| Crystal | Symmetry | Case | Theory | Remark | ΔE_f [eV/atom] |
|---|---|---|---|---|---|
| MoReSe4 | Pmmn, orthorhombic | 2D form, 1L | MS-PBEl | doubtful: it includes the strain energy of another functional's geometry | -0.34 |
| Ba2Na2SeSF2 | Imma | - | r²SCAN | - | -2.65 |
| Sc5BiSb3Te | Cmcm, orthorhombic | - | GGA-PBEsol | - | -0.98 |
| TaSiTe | P4/nmm, tetragonal | - | rVV10 | - | -0.28 |
| CsRbAg2S6 | C2, monoclinic | - | HSE | - | -0.48 |
| Fe2PdCo6 | C2/m, monoclinic | - | PET-OMat-S (machine-learned potential) | - | 0.03 |
| La2Si2O7 | C2/m | - | SevenNet-l3i5+D3(BJ) (machine-learned potential) | - | -3.25 |
| AgAuP2O4 | Pm, monoclinic | - | optB88-vdW | doubtful: it includes the strain energy of another functional's geometry | -1.06 |
| Pt5Cu6Zn | Immm | - | GGA-PBEsol | - | -0.18 |
| Nb3IrPt2 | P4/mmm, tetragonal | - | PET-OMat-S (machine-learned potential) | - | -0.60 |
| Sc5PS4 | Immm | - | r2SCAN-L | doubtful: it includes the strain energy of another functional's geometry | -1.98 |
| RbNaPb2SbAs | Cm, monoclinic | - | GGA-PBEsol | - | -0.24 |
| Al4AsP3 | Pm-3m | - | r²SCAN | - | -0.33 |
| Sc3Ru2Al | P4/mmm, tetragonal | - | OFR2 | doubtful: it includes the strain energy of another functional's geometry | -0.58 |
| Cu2Ge | P4/nmm, tetragonal | - | MACE-MPA-0 (machine-learned potential) | - | 0.03 |
| Cs3Ag3As2 | R-3m, rhombohedral | - | WC | - | -0.42 |
| AuNi3In | C2/m, monoclinic | - | GGA-PBEsol | - | 0.01 |
| Y3NbRu4 | P4/mmm | - | HSE | doubtful: it includes the strain energy of another functional's geometry | -0.48 |
| SrPtZn | P-6m2 | - | r2SCAN+rVV10 | - | -0.73 |
| CrP4 | C2/c, monoclinic | - | MACE-MPA-0 (machine-learned potential) | - | -0.28 |
| Ti6V6Mn2Cu | Fmmm | - | PET-OMat-S (machine-learned potential) | - | -0.07 |
| CrRh2 | I41/amd | - | r²SCAN | doubtful: it includes the strain energy of another functional's geometry | -0.08 |
| Nb5Cr4Al | P4/mmm | - | SevenNet-0 (machine-learned potential) | - | -0.04 |
| Sr4Mg3 | I4/mmm, tetragonal | - | SevenNet-0 (machine-learned potential) | - | -0.02 |